Computed values

[r²SCAN+rVV10] F-substituted α-quartz SiO₂(0001) (1.4 O nm⁻² removed from the clean siloxane surface, 2 F added per O removed), removal of one surface atom as SiF4(g), 1.44 nm² cell (remark: not checked against measurements; an upper bound): removal energy (at the easiest site found, with any ligands taken from the surface) = 6.44 eV
[rev-vdW-DF2//r²SCAN+rVV10] initially bare ZrN(100) with 2.4 N per 100 Å² replaced by O, removal of one surface atom as ZrO2(g), 0.84 nm² cell (remark: not checked against measurements; an upper bound): removal energy (at the easiest site found, with any ligands taken from the surface) = 10.21 eV
[rev-vdW-DF2//r²SCAN+rVV10] F-covered GaN(0001) having three F atoms for each four uppermost Ga, at an adsorbed HF coverage of 7.6 nm⁻², removal of one surface atom as NH3(g), 1.05 nm² cell (remark: not checked against measurements; a rebuilt layer, which a real surface needn't reach; an upper bound; the polar slab has an unscreened field): removal energy (at the easiest site found, with any ligands taken from the surface) = 1.90 eV
[RPBE//r²SCAN+rVV10] initially bare diamond(100), with symmetric dimers (2×1), after adsorbing 7.9 HCl per nm², removal of one surface atom as CCl(g), 1.01 nm² cell (remark: not checked against measurements; an upper bound; r2SCAN+rVV10's magnetism here may be an artefact): removal energy (at the easiest site found, with any ligands taken from the surface) = 7.81 eV
[r²SCAN+rVV10] (010) face of orthorhombic NiSi (Pnma, b shortest), initially bare, with oxygen adsorbed at an areal density of 28.3 atoms nm⁻², removal of one surface atom as NiO(g), 1.13 nm² cell (remark: not checked against measurements; a rebuilt layer, which a real surface needn't reach; an upper bound; r2SCAN+rVV10's magnetism here may be an artefact; the starting surface has a lower form): removal energy (at the easiest site found, with any ligands taken from the surface) = 7.71 eV
[rev-vdW-DF2//r²SCAN+rVV10] fluorinated m-HfO₂(001) [7.6 bridging F nm⁻², 0.9 O nm⁻² → 2 F each], removal of one surface atom as HfF4(g), 1.05 nm² cell (remark: not checked against measurements; a rebuilt layer, which a real surface needn't reach; an upper bound; the starting surface has a lower form): removal energy (at the easiest site found, with any ligands taken from the surface) = 4.43 eV
[RPBE//r²SCAN+rVV10] β-Si₃N₄(101̄0) surface with NH₂ and NH densities of 4.5 and 4.5 per nm², after 6.0 HCl per nm² were adsorbed, removal of one surface atom as NH3(g), 1.32 nm² cell (remark: not checked against measurements; an upper bound): removal energy (at the easiest site found, with any ligands taken from the surface) = 0.53 eV
[RPBE//r²SCAN+rVV10] 4H-SiC(0001), with one H on each top Si atom, after replacing 9.2 H per nm² by I, removal of one surface atom as SiI4(g), 0.98 nm² cell (remark: not checked against measurements; a rebuilt layer, which a real surface needn't reach; an upper bound; on the hexagonally stacked one of this polytype's two terraces): removal energy (at the easiest site found, with any ligands taken from the surface) = -0.38 eV
[HSE06//r²SCAN+rVV10] Ge(100)-(2×1), with one H on each dimer atom, after replacing 3.1 H per nm² by Cl, removal of one surface atom as GeCl(g), 1.28 nm² cell (remark: not checked against measurements; an upper bound): removal energy (at the easiest site found, with any ligands taken from the surface) = 4.83 eV
[RPBE//r²SCAN+rVV10] Nb(110) + 4.3 O/nm² (adsorbed on the bare surface), removal of one surface atom as NbO2(g), 0.92 nm² cell (remark: not checked against measurements; an upper bound): removal energy (at the easiest site found, with any ligands taken from the surface) = 7.50 eV
[RPBE//r²SCAN+rVV10] rearranged form of bare monoclinic ZrO2(001), after adsorbing 11.2 HCl per nm², removal of one surface atom as ZrCl4(g), 1.07 nm² cell (remark: not checked against measurements; a rebuilt layer, which a real surface needn't reach; an upper bound): removal energy (at the easiest site found, with any ligands taken from the surface) = -0.21 eV
[r²SCAN+rVV10] Rh(111) + 16.1 Cl/nm² (adsorbed on the bare surface), removal of one surface atom as RhCl3(g), 0.75 nm² cell (remark: not checked against measurements; a rebuilt layer, which a real surface needn't reach; an upper bound; r2SCAN+rVV10's magnetism here may be an artefact): removal energy (at the easiest site found, with any ligands taken from the surface) = 3.12 eV
[rev-vdW-DF2//r²SCAN+rVV10] initially clean AlN(101̄0) after adsorption of 13.0 F atoms per nm², removal of one surface atom as AlF3(g), 0.93 nm² cell (remark: not checked against measurements; a rebuilt layer, which a real surface needn't reach; an upper bound; not fully relaxed): removal energy (at the easiest site found, with any ligands taken from the surface) = 3.44 eV
[rev-vdW-DF2//r²SCAN+rVV10] Ir(100) + 3.4 O/nm² (adsorbed on the bare surface), removal of one surface atom as IrO2(g), 1.18 nm² cell (remark: not checked against measurements; an upper bound): removal energy (at the easiest site found, with any ligands taken from the surface) = 6.58 eV
[HSE06//r²SCAN+rVV10] initially bare GaAs(110), after adsorbing 8.9 HBr per nm², removal of one surface atom as GaBr3(g), 1.35 nm² cell (remark: not checked against measurements; a rebuilt layer, which a real surface needn't reach; an upper bound): removal energy (at the easiest site found, with any ligands taken from the surface) = 0.41 eV
[RPBE//r²SCAN+rVV10] Pt(111) + 7.5 I/nm² (adsorbed on the bare surface), removal of one surface atom as PtI2(g), 0.80 nm² cell (remark: not checked against measurements; a rebuilt layer, which a real surface needn't reach; an upper bound): removal energy (at the easiest site found, with any ligands taken from the surface) = 1.70 eV